Calculated properties

Calculations on Ag4MnGe2S7 (space group Cc) (absolute temperature 300 K) with DFT (r2SCAN) yield a Λ_median of heat-carrying phonons of 21 nm, a median vg (heat carriers) of 1.5 km s⁻¹ and a thermal-conductivity-weighted median phonon lifetime of 10 ps. With HSE06 + spin-orbit coupling, we obtain for p-type carriers in ordered Sr0.5Ca0.5S3 (space group C2) a 900 K Seebeck coefficient when doped to 1e+18 carriers per cubic centimeter of 607 uV/K, a 900 K Seebeck coefficient when doped to 1e+19 carriers per cubic centimeter of 410 uV/K, a 900 K Seebeck coefficient when doped to 1e+20 carriers per cubic centimeter of 219 uV/K and a 900 K Seebeck coefficient when doped to 1e+21 carriers per cubic centimeter of 76 uV/K. With r2SCAN+U, we obtain for KNiAsO4 (space group R-3) (absolute temperature 600 K) a Λ_median of heat-carrying phonons of 26 nm, a median vg (heat carriers) of 2.9 km s⁻¹ and a thermal-conductivity-weighted median phonon lifetime of 7.9 ps. Calculations on ZnNi2O3(O2) (space group Pmmn) with r2SCAN+U+rVV10 (remark: has imaginary modes; without LO-TO splitting) yield a highest-frequency Γ mode without LO–TO splitting of 1173 1/cm.